DFT results

Q: What does r2SCAN with semicore states give for an O atom (bonded to 3 In and 2 Zn at 2.09 to 2.44 Å) in amorphous mixed oxide of indium, gallium and zinc in the atomic proportions 2:1:3 (defect-free, quenched sample 1) (remark: such values missed their lab check; a learned potential made the glass; the sign means little, as η is near 1)?
A: The quadrupole coupling C_Q of ¹⁷O is 0.78 MHz.

Task: estimate the RPBE ΔSCF on r2SCAN+rVV10 geometries result for a C atom (bonded to 3 H and Si; C-Si 1.86 Å; one of 2 alike) of intact adsorbed SiHMe3 on bare Ru(0001) (coverage 0.99 per nm²) (remark: not checked against measurements; at best metastable, as a reacted form is lower).
Answer: core-level C 1s binding-energy shift (relative to C bonded to 3 H and Si in gaseous SiHMe3, after adding the adsorbate-free surface's work function) -1.04 eV

Task: estimate the r2SCAN+rVV10 result for the reaction Mo(NtBu)2(NMe2)* + H2 → MoH(NtBu)2* + HNMe2 on amorphous SiO2 with 4.1 OH per nm², carrying the product of O-H* + Mo(NtBu)2(NMe2)2 → O-Mo(NtBu)2(NMe2)* + HNMe2 (1.45 nm² cell) (remark: not checked against measurements; one patch of a glass that a learned potential made; the slab has a lower form).
Answer: activation barrier (from the adsorbed state) 1.22 eV, transition-state energy (relative to the separated reactants) 1.17 eV, reaction energy (from the separated reactants to the adsorbed products) -0.18 eV, reaction energy (from the separated reactants to the separated products) 0.88 eV and desorption energy of the gaseous product 1.06 eV

Q: What does DFT-HSE06 give for wurtzite Zn0.67Mg0.33O with Al on 4.17% of the cation sites and compensating vacancies on 2.08% of the cation sites (stress-free, one quasi-random Zn29Mg16Al2O48 cell) (remark: this method missed its lab check)?
A: The calculated band gap (counting any defect levels) is 2.79 eV.

Q: What does r2SCAN+rVV10 give for the reaction HfCp(NMe2)3 → C11H22HfN3* + H* (by C-H scission; HfCp(NMe2)3 = (cyclopentadienyl)tris(dimethylamido)hafnium) at a full inhibitor layer of 1,2,4-triazole (bound by triazole → C2H3N3*; 2.7 per nm²), less one molecule per cell, on pristine W(110) (1.48 nm² cell) (remark: not checked against measurements)?
A: The transition-state energy (relative to the separated reactants) is -1.83 eV, the activation barrier (from the adsorbed state) is 0.62 eV, the shift of the transition-state energy by the inhibitor (inhibited less uninhibited surface, each at its best site) is 1.38 eV and the reaction energy (from the separated reactants to the adsorbed products) is -3.29 eV.

Q: What does rev-vdW-DF2 give for B/Co(0001) adlayer system with atomic B (0.85 nm² cell) (remark: not checked against measurements; the surface itself rearranges; at best metastable in rev-vdW-DF2; lies above a mixture of thinner and denser layers in rev-vdW-DF2; may be far too high, as forms that rebuild the surface were set aside)?
A: The mean formation energy per adsorbate (11.8 per nm², against BH3(g) and H2(g)) is -1.02 eV.

Q: What does DFT-r2SCAN give for H migration by the interstitial mechanism in Re (space group P63/mmc) (remark: this method missed its lab check on activation energies)?
A: The migration barrier for diffusion in three dimensions (without zero-point energy) is 0.72 eV and the migration barrier for diffusion in three dimensions (with zero-point energy) is 0.79 eV.

Q: What does transition-state theory on RPBE//r2SCAN+rVV10 give for the etch step H(g) → H (on the site's own Si), with the surface's Si-Si (the named bond) parted, which frees SiH2(OH)2 (the first reaction of H• near the Si-Si back bond of (*Si)SiH(OH)2) on H-terminated Si(111) with one H per top-layer Si atom (1.15 nm² cell) (remark: r2SCAN+rVV10 missed its lab check on barriers; another bond may react more easily; semilocal DFT tends to lower or remove radicals' barriers)?
A: The log10 of the rate of crossing the barrier in s⁻¹ (from the gas at 1 Torr, per free site, 25 °C) is 1.0, the log10 of the rate of crossing the barrier in s⁻¹ (from the gas at 1 Torr, per free site, 250 °C) is 2.6 and the log10 of the rate of crossing the barrier in s⁻¹ (from the gas at 1 Torr, per free site, 600 °C) is 3.5.

Q: What does r2SCAN+rVV10//rev-vdW-DF2 give for MoO2Br2* → MoO2Br* + Br* on Mo(110) precovered with 7.1 NH/nm² (1.12 nm² cell) (remark: the same calculation in rev-vdW-DF2 missed its lab check on clean surfaces' barriers; the layer rearranges into a higher form than its reference, and a lower one may exist; the layer has a lower arrangement that the search missed; the search may have missed a lower arrangement of the layer)?
A: The activation barrier from the adsorbed reactant is 0.58 eV.

Q: What does PBEsol ΔSCF on r2SCAN+rVV10 geometries give for an O atom (in C2F3O2; bonded to C, and to Zn of the surface; one of 2 alike) of the adsorbed product of the step OH* + CF3COOH → O2CCF3* + H2O on hydroxylated wurtzite ZnO(0001), with 5.6 bridging OH per nm² (coverage 0.92 per nm²) (remark: its lab check passed, but had no case like this; the slab has an unscreened polarization field; the slab's own field lowers the top's lines by roughly 0.2 eV against the substrate's; the product may have lower forms)?
A: The core-level O 1s binding energy (from the vacuum level of the adsorbate-free surface, calibrated to one measured line) is 535.68 eV and the core-level O 1s binding-energy shift (relative to the substrate's own line) is 2.15 eV.

Q: What does optB88-vdW//rev-vdW-DF2 give for the reaction Ti(C2H4)CpCl2* → TiCpCl2* + C2H4* on Al-terminated γ-TiAl(110) (remark: this method puts whole depositions too far uphill)?
A: The reaction energy (each species adsorbed separately) is -0.44 eV.

Task: estimate the one-shot HSE06 on r2SCAN+rVV10 orbitals and geometries result for an unsupported (111) nanosheet comprising 5 cationic layers of m-Hf0.5Zr0.5O2 (P21/c) (Hf and Zr in alternate planes, with 1 HCl taken up on each face per 49 Å² cell) (remark: not checked against measurements).
Answer: surface energy (mean of both faces, relative to the crystal and free HCl at 0 K) 0.72 J/m², energy relative to the bulk monoclinic (P21/c) phase and free HCl at 0 K 219.1 meV per cation and energy change from the bare film (per HCl taken up, negative if favorable) -1.765 eV